{"compound": "rock-salt SrSe", "method": "HSEsol", "zone-center TO phonon frequency [cm-1]": 140, "experiment": "zone-centre TO phonon 141 cm⁻¹"}